Computed values

MnMg6LiO8 (P4/mmm); PBE+U; a: 4.240 Å; lattice parameter c: 8.496 Å